First-principles data

We ran r2SCAN+rVV10 on glassy germanium-arsenic-selenium-sulfur (27 at.% Ge, 23 at.% As, 44 at.% Se and 6 at.% S) (remark: a learned potential made the glass; this method failed its lab check; its conductivities tend to be low) and found that its Allen–Feldman thermal conductivity κAF at room temperature is 0.157 W m⁻¹ K⁻¹ and its thermal diffusivity α at room temperature is 0.115 mm²/s.

When a substitutional Ti impurity at the Mg site in glassy CaMgSi2O6 is calculated with HSE (remark: this method missed its lab check; a learned potential made the glass; HSE06 spreads holes too much in silica), the std. dev. over sites, vertical level vs. VBM, +2 → +1 is 0.23 eV, the std. dev. over sites, vertical level vs. VBM, +1 → +2 is 0.32 eV, the std. dev. over sites, vertical level vs. VBM, 0 → +1 is 0.33 eV and the std. dev. over sites, vertical level vs. VBM, -1 → 0 is 0.40 eV.

When glassy Sn-In-W-O (cation ratio Sn:In:W = 65:29:6) is calculated with r2SCAN+rVV10 (remark: a learned potential made the glass; this method failed its lab check; its conductivities tend to be low), the thermal conductivity (Allen-Feldman, 100 K) is 0.429 W m⁻¹ K⁻¹, the thermal conductivity (Allen-Feldman, 150 K) is 0.569 W m⁻¹ K⁻¹, the thermal conductivity (Allen-Feldman, 200 K) is 0.666 W m⁻¹ K⁻¹, the thermal conductivity (Allen-Feldman, 250 K) is 0.734 W m⁻¹ K⁻¹, the thermal conductivity (Allen-Feldman, 400 K) is 0.842 W m⁻¹ K⁻¹ and the thermal conductivity (Allen-Feldman, 500 K) is 0.875 W m⁻¹ K⁻¹.

We ran r²SCAN on amorphous nickel-aluminum-tantalum (63 at.% Ni, 29 at.% Al and 8 at.% Ta) (remark: a learned potential made the glass; some cells are partly ordered; this method failed its lab check) and found that its total thermal conductivity (T = 600 K) is 11.5 W m⁻¹ K⁻¹.

We ran r2SCAN+rVV10 on amorphous Si47H29N18C6 at 2.487 g/cm³ (remark: a learned potential made the glass) and found that its 300 K min. thermal conductivity (Cahill-Pohl) is 1.4 W m⁻¹ K⁻¹, its Cahill–Pohl κ_min(T → ∞) is 2.0 W m⁻¹ K⁻¹, its longitudinal sound speed cL is 8.35 km s⁻¹ and its shear-wave velocity VS is 4.63 km s⁻¹.

When glassy Hf20Si18.5O30.8N30.8 is calculated with r2SCAN+rVV10 (remark: a learned potential made the glass; this method failed its lab check; its conductivities tend to be low), the Allen–Feldman thermal conductivity κAF at room temperature is 0.723 W m⁻¹ K⁻¹ and the thermal diffusivity α at room temperature is 0.318 mm²/s.

When amorphous Ge35Sb14Se29Te22 is calculated with r2SCAN+rVV10 (remark: a learned potential made the glass; this method failed its lab check; its conductivities tend to be low), the thermal conductivity (Allen-Feldman, 600 K) is 0.176 W m⁻¹ K⁻¹.

When amorphous iron-nickel-boron (51 at.% Fe, 34 at.% Ni and 15 at.% B) is calculated with r²SCAN (remark: a learned potential made the glass), the harmonic phonon specific heat at 100 K is 0.238 kJ/(kg K), the harmonic phonon specific heat at 150 K is 0.332 kJ/(kg K), the harmonic phonon specific heat at 200 K is 0.385 kJ/(kg K), the harmonic phonon specific heat at 250 K is 0.417 kJ/(kg K), the harmonic phonon specific heat at room temperature is 0.438 kJ/(kg K) and the harmonic phonon specific heat at 400 K is 0.461 kJ/(kg K).